At the RPBE//rev-vdW-DF2 level, the reaction CuCl* + Si(CH3)3* → Cu* + SiCl(CH3)3* on Cu(111) (remark: this method puts whole depositions too far uphill) shows a reaction energy with each species adsorbed separately of -0.25 eV.
At the r2SCAN+rVV10//rev-vdW-DF2 level, atomic I on CO-precovered (8.6 nm⁻²) Ni/Si-terminated NiSi(111) (lateral cell area: 1.16 nm²) (remark: the same calculation in rev-vdW-DF2 missed its lab check on clean surfaces; the surface itself rearranges; the layer rearranges into a higher form than its reference, and a lower one may exist) shows an E_ads (negative if bound) of -2.25 eV and a change in adsorption energy relative to the clean surface (positive = weaker binding) of 0.66 eV.
According to hybrid DFT (HSE06), the Ca(Hf)–W(Hf) pair in monoclinic HfO₂ (space group #14) (charge -2, spin 1, about C1 symmetry, nucleus: Hf with 7 O at 2.04 to 2.24 Å, 3.4 Å from the atom with the most spin) has an integrated spin magnetization in the atom's Voronoi volume of 0.006 electrons and a d-orbital spin population in the atom's PAW sphere of 0.005 electrons.
At the detailed balance with unit sticking on r2SCAN+rVV10//rev-vdW-DF2 level, SiI₃OCH(CH₃)₂ adsorbed on the Si/Ti-terminated Ti₅Si₃(0001) surface (remark: the same calculation in rev-vdW-DF2 missed its lab check on binding energies; run without spin, with rev-vdW-DF2's change with spin added; the program warned about an electronic state; an adsorbate has partly split) shows a log10 of the desorption rate constant in s⁻¹ at 200 °C of -15.8, a log10 of the desorption rate constant in s⁻¹ at 300 °C of -9.8 and a log10 of the desorption rate constant in s⁻¹ at 400 °C of -5.6.
At the PBEsol on HSE06 geometries level, the Cl(C)–Ti(Si) pair in 4H-CSi (space group #186) (4H polytype, charge 0, spin 1/2, on the quasi-cubic site of C and the quasi-cubic site of Si, about Cs symmetry, nucleus: Si with 3 C at 1.82 to 1.84 Å and 1 Cl at 2.24 Å, 3.84 Å from the atom with the most spin, mean of 2 alike) (remark: the ground state is unsure; the isotropic part lacks core polarization) shows an isotropic hyperfine constant a(²⁹Si) of -21.6 MHz and an anisotropic ²⁹Si hyperfine constant b (A∥ = a + 2b) of -2.00 MHz.
At the r2SCAN+rVV10 on rev-vdW-DF2 geometries level, an ordered monolayer of the phosphonic acid C12H11O3P (R-PO(OH)2 → RPO3H* + H*, R = biphenyl-4-yl, H* on a surface anion) on bare AlN(10-10) (3.24 molecules per nm², 1 per cell) (remark: not checked against measurements; protons moved, so the layer isn't quite the equation's product) shows a reaction energy per molecule relative to the uncoated surface and gas-phase molecules (negative = favorable) of -7.59 eV.
According to r2SCAN with a full core hole, an O atom (of a hydroxyl; neighbours Ga at 2.12 Å (which has 5 O), In at 2.19 Å (6 O), In at 2.29 Å (6 O); H at 0.986 Å; 0.99 Å from the defect) at interstitial H (charge +1; as a hydroxyl; nearest metals Ga at 2.7 Å, Ga at 2.7 Å, In at 2.8 Å, In at 2.8 Å and In at 3.0 Å) in amorphous In-Ga-Zn oxide (In:Ga:Zn = 4:1:1) (remark: such values missed their lab check; a learned potential made the glass) has a change in oxygen K-edge X-ray absorption onset energy from that of the same atom without the defect of 1.57 eV and a change in oxygen K-edge X-ray absorption centroid energy from that of the same atom without the defect of 1.17 eV.
According to DD-r2SCAN, the Ge(Zr)–Sr(Zr) pair in monoclinic O₂Zr (space group #14) (minimum-energy configuration at every charge state) (remark: the pair may not be bound; not checked against measurements) has an Ω_rel for q = -4 with EF at the valence-band maximum of 27.1 Å3, a relaxation volume in charge state -4 with the Fermi level at the conduction band minimum of 25.9 Å3, a biaxial strain coefficient of the formation energy ((001) plane, tensile strain positive) in charge state -4, Fermi energy at the valence-band maximum of -520 meV/% and a dE^f/dε under [100] uniaxial tension, charge state -4, EF = EV of -296 meV/%.
At the r2SCAN+rVV10//rev-vdW-DF2 level, the reaction H2* → 2 H* on Al-terminated γ-TiAl(110) precovered with 4.4 N(CH3)2 per nm² (lateral cell area: 1.37 nm²) (remark: the same calculation in rev-vdW-DF2 missed its lab check on clean surfaces' barriers; the saddle is mainly another motion than the bond's breaking; the slab's lower magnetic state isn't used; it binds differently on the clean surface) shows a change in apparent activation energy relative to the clean surface, both measured from the gas phase of -0.32 eV.
At the r2SCAN+rVV10 level, a single Pd adatom on uncoated TaC(100) (remark: this method missed its lab check on barriers) shows an Ea for hopping along the fast-diffusion direction of 0.325 eV.
According to rev-vdW-DF2, one ruthenium atom incorporated on the silicon sublattice of TiSi at 5.0 Å below the Si/Ti-terminated (210) face (b < c < a setting) has a perpendicular height of ruthenium measured from the outermost atoms of the clean surface of -4.78 angstrom, a shift of Ru from its lattice site of 0.26 angstrom, a nearest Ru–Si separation of 2.44 angstrom, a nearest Ru–Ti separation of 2.48 angstrom, a net Bader charge of Ru of -1.49 e and a max. host atom displacement of 0.20 angstrom.
According to DFT (r2SCAN), a Zn atom (bonded to 4 O; 3.17 Å from the defect) at an O vacancy holding one H (charge +1; as H on metal; the missing O was bonded to 1 In and 3 Zn; nearest metals Zn at 1.7 Å, Zn at 2.2 Å, In at 2.2 Å, Zn at 2.5 Å and Zn at 3.2 Å) in amorphous In-Zn mixed oxide with a molar In-to-Zn ratio of 1:3 (remark: such values missed their lab check; a learned potential made the glass) has a nuclear quadrupole coupling constant C_Q of ⁶⁷Zn of 30.1 MHz and a η (EFG) of 0.66.
At the DFT (r2SCAN) level, NbAl3 (space group I4/mmm) (D022 structure, in shear on (110) along [1-10], other stresses relaxed) (remark: this method missed its lab check; in r2SCAN an instability sets in before the peak) shows an ideal shear strength (first maximum of the true stress) of 12.8 GPa and a normalized ideal shear strength τ_max/G of 0.154.
At the r2SCAN on r2SCAN+rVV10 geometries level, a polar o-phase (Pca21) HfO₂ (010) film with 6 layers of metal ions and vacuum on both sides (c is the polar axis, 2×1 in-plane supercell, bare, 1 Ti on Hf sites per 53 Å² cell, in the film's middle layers) (remark: not checked against measurements) shows a doping reaction energy (reactant: rutile TiO₂, by-product: monoclinic HfO₂) of 0.091 eV per Ti.
According to rev-vdW-DF2, the decomposition of surface-bound CHCCHC to surface-bound CCHCC and hydrogen adatom on Ir(100) (remark: this method missed its lab check) has an intrinsic activation energy of the surface step, from the adsorbed reactant of 1.05 eV.
According to ωB97M-V//ωB97X-D3(BJ), the reaction Cr(CO)₅(N₂)⁺(g) → Cr(CO)₅(g) + N₂⁺(g) (remark: not checked against measurements; far from the other functionals) has an energy of dissociation at 0 K of 9.32 eV.
At the HISS level, a polar-face SiO₂/4H-SiC structure with one C atom near the interface replaced by P (1.2 Å into the 4H-SiC from interface 1, the Si face, (0001), of 4H-SiC against SiO2, at a site bonded to 4 Si, Fermi level at the VBM of 4H-SiC, against black P and graphite) (remark: one site in one model; includes a wider rearrangement of the stack; its depth differs with its charge; not checked against measurements) shows a formation energy (q = -1) of 7.29 eV.
At the LAK ΔSCF on r2SCAN geometries level, a Ga atom (neighbours O at 1.86, 1.87 and 1.90 Å; H at 1.61 Å; nearest metal Ga at 3.18 Å; 1.61 Å from the defect) at an O vacancy holding one H (charge +1; as H on metal; the missing O was bonded to 3 In and 1 Ga; nearest metals Ga at 1.9 Å, In at 2.3 Å, In at 2.6 Å, In at 2.7 Å and Ga at 3.6 Å) in amorphous In-Ga mixed oxide with a molar In-to-Ga ratio of 1:1 (remark: not checked against measurements; a learned potential made the glass; without the cell's charged background, about 0.2 eV higher per unit of positive charge) shows a XPS chemical shift ΔEb of the Ga 2p level relative to its mean in the defect-free film of 0.83 eV.
At the DFT (r2SCAN) level, Ir migration by the vacancy mechanism in ZrSi2 (space group Cmcm) (on Si's site, paired with a vacancy of Si, axes c < a < b, rich limits set by the pure elements or spontaneous vacancies, ignoring other compounds) (remark: this method missed its lab check; diffusion in real samples may be far faster) shows a Zr-rich activation energy for diffusion via equilibrium vacancies of 1.75 eV and a Si-rich activation energy for diffusion via equilibrium vacancies of 2.54 eV.
According to hybrid DFT (HSE06), a Si atom (bonded to 2 Si at 2.33 to 2.34 Å and 1 Ge at 2.38 Å; 0.0 Å from the defect's centre; 0.7 Å into the Si0.5Ge0.5 from the interface) at a Si dangling bond (backed by two Si and one Ge, a model of the Pb1 centre) (charge -1; 0.7 Å into the Si0.5Ge0.5 from the interface) in a stack of SiO₂ on Si₀.₅Ge₀.₅(001) biaxially strained to the Si lattice constant (remark: one small model of the interface; the alloy is an ordered stand-in) has an IAO partial charge on Si in the ground state of -0.36 e.
At the DFT (r2SCAN) level, BAs (space group F-43m) (in biaxial tension in (110), equal strains in the plane, free along its normal) (remark: on a coarse k-mesh that may miss the band edges) shows a band-gap energy at the highest point of the r2SCAN stress–strain curve of 0.26 eV.
According to r2SCAN+rVV10//rev-vdW-DF2, the reaction Ru(cymene)(tmm)* → Ru(cyclo[C(C(CH3)2)CHCHC(CH3)CHCH])(tmm)* + H* on Ru(0001) precovered with 3.8 NH per nm² (1.59 nm² cell, cymene: p-cymene, tmm: trimethylenemethane) (remark: the same calculation in rev-vdW-DF2 missed its lab check on clean surfaces' barriers) has an intrinsic activation energy of the surface step, from the adsorbed reactant of 0.37 eV and a change in apparent activation energy relative to the clean surface, both measured from the gas phase of 1.07 eV.
At the DFT (r2SCAN) level, the F(O)–Hᵢ pair in O₄SiZr (space group #141) (charge 0, C1 symmetry, local vibrational mode: the 3rd highest of 4, in a phonon gap) (remark: its lab check passed, but had no case like this) shows a harmonic vibrational wavenumber of 840 cm-1 and a harmonic LVM frequency ω after D-for-H substitution at the defect of 829 cm-1.
According to HSE06 on r2SCAN geometries, an O atom (bonded to 2 In and 1 Ga; 3.58 Å from the defect) at interstitial H (charge +1; as a hydroxyl; nearest metals Ga at 2.4 Å, In at 2.6 Å, Zn at 2.7 Å, Ga at 2.9 Å and Zn at 3.4 Å) in low-density amorphous InGaZnO₄ (5.24 g/cm³) (remark: such values missed their lab check; a learned potential made the glass) has a ¹⁷O QCC (C_Q) of 5.78 MHz.